Simulation summary

trigonal As6BiK3Se12 (P-3), neutral H interstitial defect, calculated in a cell of 44 atoms; HSE06; calculated largest spacing between adjacent energy levels near the Fermi level: 1.040 eV; calculated energy gap between occupied and unoccupied states: 0.613 eV; net spin magnetisation per cell: 1 μ_B; maximum spin magnetic moment on a single atom: 0.232 μ_B
CaLa2SnN (P2/m); r²SCAN; lattice parameter a: 4.950 Å; cell parameter along the b axis: 5.091 Å; unit-cell parameter c: 5.095 Å
orthorhombic BiRh4Sb3Sr2 (C222), Sn substitutional on Sb (5-fold site), 1 in every 9 substituted; AM05 (remark: doubtful: it includes the strain energy of another functional's geometry); ΔE_sub: 0.3 eV
tetragonal C4HfTa3 (I4/mmm), neutral missing Ta atom (site 2 of 2), supercell size: 32 atoms, reference: pure elements; HSE06 (remark: doubtful: it includes the strain energy of another functional's geometry); E_f: 5.3 eV
hexagonal LaSiZn (11-20) surface (P-6m2), 23.0-Å-thick slab; PBEsol; density of states within about 0.2 eV of the Fermi energy: 0.879 states/eV per atom
tetragonal IrMg2Si2 (P4/mbm), neutral Ir self-interstitial, calculated in a cell of 40 atoms; LDA; density of states within about 0.4 eV of the Fermi energy: 0.222 states/eV per atom
cubic BBi2Pd6 (111) surface (Fm-3m), 9.6-Å-thick slab; PBEsol (remark: doubtful); density of states within about 0.2 eV of the Fermi energy: 0.543 states/eV per atom
trigonal Ti2V5W5 (P3m1), neutral missing Ti atom (14-fold site), calculated in a cell of 36 atoms; PBEsol+DMFT; largest long-lived d-shell local moment in the paramagnetic state: 0.460 μ_B; largest instantaneous d-shell moment m_inst: 1.923 μ_B